Simulation summary

compound	space group	system	theory	calculated smallest direct gap [eV]
Li2O	Fm-3m	+2.25% shear strain between [001] and [110]	HSE	7.103